DFT results

O dangling bond (backed by one Si) with added H near the interface of SiO2 on Si(111), 4.2 angstroms inside the SiO<sub>2</sub> (amorphous) from interface 1
functional: HSE06 hybrid DFT
remark: one site in one model; the defect moves or rebonds away from this site; its rebonding leaves an atom further out short of a bond; a lower structure may be missing; this method missed its lab check
energy gain on capture of a free H atom (positive if bound) without change of the charge state 0: 2.73 eV
energy gained on binding a free hydrogen atom when the Fermi level lies at silicon mid-gap: 2.73 eV
binding energy relative to an isolated H atom with the Fermi level at the Si conduction band minimum (positive = bound): 2.73 eV